Calculated properties

Ba2Fe2O5 (P63/mmc)
functional: r²SCAN+U
magnetic moment: 0.00 μB/atom

Ru3GaAs2 (Pnma, No. 62)
functional: r²SCAN+rVV10
magnetic moment: 0.00 μB/atom

Lu4ZrN4 (C2/m)
functional: DFT (r2SCAN)
magnetic moment: 0.00 μB/atom

Li2InBS3 (Pnma, No. 62)
functional: r²SCAN+rVV10
magnetic moment: 0.00 μB/atom

KTaB2O6 (Pna21, No. 33)
functional: DFT (r2SCAN)
magnetic moment: 0.00 μB/atom

Cu3Tl2Sn (P6/mmm, No. 191)
functional: DFT (r2SCAN)
magnetic moment: 0.00 μB/atom

Cs2Se2 (Immm, No. 71)
functional: r²SCAN+rVV10
magnetic moment: 0.00 μB/atom

MgPt3 (I4/mmm, No. 139)
functional: r²SCAN+rVV10
magnetic moment: 0.00 μB/atom